Simulation summary

According to transition-state theory on RPBE with PBEsol's prefactor, the Bi monomer at an A step (square microfacet) on Rh(111) (remark: the same calculation in r2SCAN+rVV10 missed its lab check on barriers; only a scale, as the barrier is under 3 kT) has a rate per path of hopping on the terrace (400 °C) of 7.5e+10 s⁻¹.
According to transition-state theory on RPBE with r2SCAN+rVV10's prefactor, a single Sn adatom at an A step (with a square microfacet) of Os(0001) (remark: the same calculation in r2SCAN+rVV10 missed its lab check on barriers) has a rate per path of hopping on the terrace (25 °C) of 3.5e+10 s⁻¹.